Q: What does r²SCAN give for TeSe5 (space group C2, no. 5)?
A: The mean electron effective mass is 0.14 m_e.

Task: estimate the Boltzmann equation in PET-MAD, on a structure that the potential relaxed and DFT didn't result for RbBaSb (space group P63/mmc) (temperature: 300).
Answer: share of the lattice thermal conductivity that is tunnelling between modes at 300 K by the Boltzmann equation in a learned potential 9 %, share of the heat-carrying phonons' scattering that is by four-phonon collisions at 300 K by the Boltzmann equation in a learned potential 14 % and free path beyond which half of the heat is carried at 300 K by the Boltzmann equation in a learned potential 8.9 nm